DFT results

With HSE06 on r2SCAN geometries, we obtain for a Ga atom (bonded to 4 O; 3.66 Å from the defect) at an O vacancy holding one H (charge +1; as H on metal; the missing O was bonded to 1 In and 2 Ga; nearest metals Ga at 1.8 Å, In at 2.3 Å, Ga at 3.0 Å, Ga at 3.6 Å and Ga at 3.7 Å) in amorphous In-Ga-O with In:Ga = 1:5 (remark: such values missed their lab check; a learned potential made the glass; includes a lasting rearrangement of the glass) a gallium-71 quadrupolar coupling C_Q of 11.7 MHz.
Calculations on a Ga atom (bonded to 4 O; 3.10 Å from the defect) at an O vacancy holding one H (charge -1; as H on metal; the missing O was bonded to 1 Ga and 3 Zn; nearest metals Zn at 1.8 Å, Zn at 1.9 Å, Zn at 1.9 Å, Ga at 2.3 Å and Zn at 3.2 Å) in amorphous Ga-Zn oxide (Ga:Zn = 1:2) with LAK on r2SCAN geometries (remark: such values missed their lab check; a learned potential made the glass; metals trap two of the electrons, and in HSE06 such forms are almost never as stable as charge +1) yield a gallium-71 quadrupolar coupling C_Q of -6.8 MHz.
With HSE06 on r2SCAN geometries, we obtain for a Ga atom (bonded to 5 O; 3.08 Å from the defect) at interstitial H (charge -1; as a hydroxyl; nearest metals Ga at 2.5 Å, In at 2.7 Å, In at 3.0 Å, Ga at 3.1 Å and Zn at 3.1 Å) in amorphous InGaZnO_x (In/Ga/Zn molar ratio 1/2/1) (remark: such values missed their lab check; a learned potential made the glass; it may ionize in a larger cell; metals trap two of the electrons, and in HSE06 such forms are almost never as stable as charge +1) a gallium-71 quadrupolar coupling C_Q of 9.9 MHz.
With LAK on r2SCAN geometries, we obtain for a Ga atom (bonded to 4 O; 3.81 Å from the defect) at interstitial H (charge -1; as H on metal; nearest metals Zn at 1.7 Å, Ga at 1.7 Å, Zn at 2.8 Å, Ga at 3.1 Å and Ga at 3.1 Å) in amorphous Ga-Zn-O with Ga:Zn = 5:1 (remark: such values missed their lab check; a learned potential made the glass; usually not the lowest form at this charge) a gallium-71 quadrupolar coupling C_Q of -17.4 MHz.
With LAK on r2SCAN geometries, we obtain for a Ga atom (bonded to 5 O; 3.75 Å from the defect) at an O vacancy holding one H (charge +1; as H on metal; the missing O was bonded to 3 In and 1 Ga; nearest metals In at 2.0 Å, In at 2.1 Å, Ga at 2.1 Å, In at 2.7 Å and Ga at 3.7 Å) in amorphous In-Ga-O with In:Ga = 3:1 (remark: such values missed their lab check; a learned potential made the glass) a gallium-71 quadrupolar coupling C_Q of 9.0 MHz.
With LAK on r2SCAN geometries, we obtain for a Ga atom (bonded to 4 O at 1.84 to 1.90 Å) in amorphous In-Ga-O with In:Ga = 1:2 (no defects, quench #7) (remark: such values missed their lab check; a learned potential made the glass) a gallium-71 quadrupolar coupling C_Q of -15.3 MHz.
With LAK on r2SCAN geometries, we obtain for a Ga atom (bonded to 4 O at 1.83 to 1.85 Å) in amorphous Ga-Zn-O with Ga:Zn = 1:1 (no defects, quench #8) (remark: such values missed their lab check; a learned potential made the glass) a gallium-71 quadrupolar coupling C_Q of -8.2 MHz.
Calculations on a Ga atom (bonded to 5 O at 1.87 to 1.98 Å) in amorphous InGaZnO_x (In/Ga/Zn molar ratio 1/4/1) (no defects, quench #4) with r2SCAN with semicore states (remark: such values missed their lab check; a learned potential made the glass) yield a gallium-71 quadrupolar coupling C_Q of 10.3 MHz.
Calculations on a Ga atom (with a share of the trapped electrons; neighbours O at 1.91, 1.98 and 1.99 Å; nearest metal Zn at 2.44 Å; 1.62 Å from the defect) at an O vacancy holding one H (charge -1; as H on metal; the missing O was bonded to 1 Ga and 3 Zn; nearest metals Ga at 1.6 Å, Zn at 1.8 Å, Zn at 2.1 Å, Zn at 2.7 Å and Ga at 3.2 Å) in amorphous Ga-Zn oxide (Ga:Zn = 1:5) with HSE06 on r2SCAN geometries (remark: such values missed their lab check; a learned potential made the glass; metals trap two of the electrons, and in HSE06 such forms are almost never as stable as charge +1) yield a gallium-71 quadrupolar coupling C_Q of -28.9 MHz and an asymmetry parameter η of the electric field gradient tensor of 0.68.
Calculations on a Ga atom (bonded to 4 O; 3.58 Å from the defect) at an O vacancy with one H 2.0 Å away (charge -1; as H on metal; the missing O was bonded to 3 In; the metals nearest to the vacant site are In at 1.7 Å, In at 1.7 Å, In at 2.2 Å, Ga at 3.6 Å and Ga at 3.6 Å) in amorphous InGaZnO_x (In/Ga/Zn molar ratio 3/1/2) with r2SCAN meta-GGA (remark: such values missed their lab check; a learned potential made the glass; metals trap two of the electrons, and in HSE06 such forms are almost never as stable as charge +1) yield a gallium-71 quadrupolar coupling C_Q of -9.5 MHz and an asymmetry parameter η of the electric field gradient tensor of 0.79.
With LAK on r2SCAN geometries, we obtain for a Ga atom (bonded to 5 O; 3.77 Å from the defect) at an O vacancy with one H 3.7 Å away (charge -1; as H on metal; the missing O was bonded to 4 In; the metals nearest to the vacant site are Ga at 1.7 Å, In at 1.7 Å, In at 1.8 Å, In at 3.2 Å and Zn at 3.6 Å) in amorphous In-Ga-Zn oxide (In:Ga:Zn = 4:1:1) (remark: such values missed their lab check; a learned potential made the glass; it may ionize in a larger cell; metals trap two of the electrons, and in HSE06 such forms are almost never as stable as charge +1) a gallium-71 quadrupolar coupling C_Q of -15.1 MHz.
With r2SCAN with semicore states, we obtain for a Ga atom (bonded to 4 O at 1.82 to 1.86 Å) (the highest in coupling of 4 such) in amorphous Ga-Zn-O with Ga:Zn = 2:1 (no defects, quench #8) (remark: such values missed their lab check; a learned potential made the glass) a gallium-71 quadrupolar coupling C_Q of 17.8 MHz.
With r2SCAN meta-GGA, we obtain for a Ga atom (bonded to 4 O; to 5 O without the defect; 3.82 Å from the defect) at an O vacancy (charge 0; the missing O was bonded to 1 In, 1 Ga and 2 Zn; nearest metals Ga at 1.3 Å, Zn at 1.8 Å, Zn at 1.9 Å, In at 2.4 Å and In at 3.3 Å) in amorphous In-Ga-Zn oxide (In:Ga:Zn = 2:3:1) (remark: such values missed their lab check; a learned potential made the glass) a gallium-71 quadrupolar coupling C_Q of -5.2 MHz and an asymmetry parameter η of the electric field gradient tensor of 0.57.
Calculations on a Ga atom (with a share of the trapped electrons; neighbours O at 1.88, 1.93 and 2.02 Å; nearest metal Zn at 2.65 Å; 1.6 Å from the defect) at an O vacancy (charge 0; the missing O was bonded to 1 In, 1 Ga and 1 Zn; nearest metals Zn at 1.6 Å, Ga at 1.6 Å, In at 2.2 Å, Ga at 3.2 Å and Ga at 3.7 Å) in amorphous InGaZnO_x (In/Ga/Zn molar ratio 3/2/1) with r2SCAN meta-GGA (remark: such values missed their lab check; a learned potential made the glass) yield a gallium-71 quadrupolar coupling C_Q of 17.5 MHz and an asymmetry parameter η of the electric field gradient tensor of 0.68.
With HSE06 on r2SCAN geometries, we obtain for a Ga atom (bonded to 4 O; 3.85 Å from the defect) at an O vacancy (charge 0; the missing O was bonded to 2 In and 1 Zn; nearest metals In at 2.0 Å, Zn at 2.3 Å, In at 2.6 Å, Zn at 2.6 Å and In at 3.0 Å) in amorphous InGaZnO_x (In/Ga/Zn molar ratio 2/1/3) (remark: such values missed their lab check; a learned potential made the glass; it may ionize in a larger cell) a gallium-71 quadrupolar coupling C_Q of 18.3 MHz.
Calculations on a Ga atom (bonded to 5 O; 2.96 Å from the defect) at interstitial H (charge -1; as a hydroxyl; nearest metals In at 2.5 Å, In at 2.5 Å, In at 2.6 Å, In at 2.8 Å and Ga at 3.0 Å) in amorphous In-Ga-O with In:Ga = 1:1 with HSE06 on r2SCAN geometries (remark: such values missed their lab check; a learned potential made the glass; metals trap two of the electrons, and in HSE06 such forms are almost never as stable as charge +1; includes a lasting rearrangement of the glass) yield a gallium-71 quadrupolar coupling C_Q of -16.2 MHz.